Calculated properties

compound; case; method; remark; total resistivity (8 nm wide trench) [μΩ cm]; total resistivity (10 nm wide trench) [μΩ cm]; total resistivity (15 nm wide trench) [μΩ cm]; total resistivity (20 nm wide trench) [μΩ cm]; total resistivity (50 nm wide trench) [μΩ cm]
a polycrystalline CsCl-type RhAl interconnect line with no liner; trench twice as deep as wide, 295 K, diffuse walls, grains as long as the conductor is wide; r²SCAN + a Boltzmann-Landauer line model; "not checked against measurements; some of the line model's inputs missed their lab checks; the grain boundaries' resistance may not be converged"; 73.2; 59.7; 41.4; 32.2; 15.5
a polycrystalline fcc Cu interconnect line with no liner; trench twice as deep as wide, 295 K, diffuse walls, grains as long as the conductor is wide; r²SCAN + a Boltzmann-Landauer line model; "not checked against measurements; some of the line model's inputs missed their lab checks; the grain boundaries' resistance may not be converged; the grain boundaries' resistance may depend on the cell"; 9.97; 8.31; 6.09; 4.97; 2.94